Computed values

the reaction CHC* → C2* + H* on Si-terminated CoSi2(111) by harmonic transition-state theory on r2SCAN+rVV10//rev-vdW-DF2 (remark: the same calculation in rev-vdW-DF2 missed its lab check on barriers) → log10 of the forward rate constant in s⁻¹ (200 °C) -1.0, log10 of the forward rate constant in s⁻¹ (300 °C) 1.5, log10 of the forward rate constant in s⁻¹ (400 °C) 3.3, log10 of the backward rate constant in s⁻¹ (300 °C, per site at unit coverages) 4.4
SiSiSi* dissociation to Si₂* + Si* at the (111) surface of rhodium by harmonic transition-state theory on rev-vdW-DF2 (remark: this method missed its lab check on barriers; an adsorbate's atoms are at most weakly bonded to each other) → log10 of the forward rate constant in s⁻¹ (200 °C) 11.3, log10 of the forward rate constant in s⁻¹ (300 °C) 11.5, log10 of the forward rate constant in s⁻¹ (400 °C) 11.7, log10 of the backward rate constant in s⁻¹ (300 °C, per site at unit coverages) 10.6
CH₂CH* dissociation to C₂H₂* + H* at the (0001) surface of ruthenium by harmonic transition-state theory on rev-vdW-DF2 (remark: this method missed its lab check on barriers) → log10 of the forward rate constant in s⁻¹ (200 °C) 9.8, log10 of the forward rate constant in s⁻¹ (300 °C) 10.4, log10 of the forward rate constant in s⁻¹ (400 °C) 10.8, log10 of the backward rate constant in s⁻¹ (300 °C, per site at unit coverages) 4.7
MoBr₄* + Al* → MoBr₃* + AlBr* step on the (110) surface of Mo by harmonic transition-state theory on rev-vdW-DF2 (remark: this method missed its lab check on barriers; close to its periodic image, so may depend on the cell's size; a reactant or product has no intact minimum; further bonds break past the saddle) → log10 of the forward rate constant in s⁻¹ (200 °C, per site at unit coverages) 8.5, log10 of the forward rate constant in s⁻¹ (300 °C, per site at unit coverages) 9.3, log10 of the forward rate constant in s⁻¹ (400 °C, per site at unit coverages) 9.8
elementary step SiH₃N(CH₃)₂* → SiH₂N(CH₃)₂* + H* on the Si-terminated (011) surface of PtSi (axes b < a < c) by harmonic transition-state theory on r2SCAN+rVV10//rev-vdW-DF2 (remark: the same calculation in rev-vdW-DF2 missed its lab check on barriers; DFT didn't follow the whole path) → log10 of the forward rate constant in s⁻¹ (200 °C) 8.7, log10 of the forward rate constant in s⁻¹ (300 °C) 9.3, log10 of the forward rate constant in s⁻¹ (400 °C) 9.7, log10 of the backward rate constant in s⁻¹ (300 °C, per site at unit coverages) -1.1, log10 of the reaction probability per collision from the gas (300 °C) 0.0
the reaction Al(C2H5)2F* → Al(C2H5)F* + C2H5* on Al-terminated Al3Ta(110) by harmonic transition-state theory on rev-vdW-DF2 (remark: this method missed its lab check on barriers) → log10 of the forward rate constant in s⁻¹ (200 °C) 11.4, log10 of the forward rate constant in s⁻¹ (300 °C) 11.9, log10 of the forward rate constant in s⁻¹ (400 °C) 12.3, log10 of the backward rate constant in s⁻¹ (300 °C, per site at unit coverages) 13.1, log10 of the reaction probability per collision from the gas (300 °C) 0.0
reaction Ir(EtCp)(cod)* → Ir(EtCp)* + cod* on Ir(111) precovered with 7.4 O per nm², 1.61 nm² cell, cod: 1,5-cyclooctadiene by harmonic transition-state theory on optB88-vdW//rev-vdW-DF2 (remark: the same calculation in rev-vdW-DF2 missed its lab check on clean surfaces' barriers; includes a transfer of charge that depends on the cell, and is probably overstated; DFT didn't follow the whole path; may be too fast, as any rise to the separated fragments isn't counted) → log10 of the forward rate constant in s⁻¹ (200 °C) -4.9, log10 of the forward rate constant in s⁻¹ (300 °C) -1.6, log10 of the forward rate constant in s⁻¹ (400 °C) 0.7
surface reaction Ti(C₂H₄)Cl₃(a) → TiCl₃(a) + C₂H₄(a) over Al-terminated TiAl(110) (γ phase) by harmonic transition-state theory on r2SCAN+rVV10//rev-vdW-DF2 (remark: the same calculation in rev-vdW-DF2 missed its lab check on barriers; the slab's lower magnetic state isn't used) → log10 of the forward rate constant in s⁻¹ (200 °C) 5.8, log10 of the forward rate constant in s⁻¹ (300 °C) 7.1, log10 of the forward rate constant in s⁻¹ (400 °C) 8.0